According to r2SCAN and r2SCAN+rVV10, tetragonal silver tetraiodomercurate has a refractive indices for light polarised (across c) of 2.290 and a refractive indices for light polarised (along c) of 2.284.
According to r2SCAN+rVV10, tetragonal Al2 Mg1 Te4 in I-4 (temperature: 600 K) has a median free path (heat carriers) of 35 nm, a median speed (heat carriers) of 1.8 km/s and a median lifetime (heat carriers) of 17 ps.
At the r2SCAN+U level, orthorhombic Cu1 Fe2 O8 Sr3 in Pmm2 shows a mean phonon frequency of 282 cm-1, a Debye temperature of the mean phonon frequency of 542 K, a widest phonon gap of 0 cm-1, a zero point energy of 52.5 meV/atom and an isochoric specific heat at 298 K of 0.518 J/(g K).
At the r2SCAN+rVV10 level, Sr3ScP3 in Pnma (at 300 K) shows a median speed (heat carriers along the best direction) of 1.7 km/s and a median lifetime (heat carriers along the best direction) of 7.0 ps.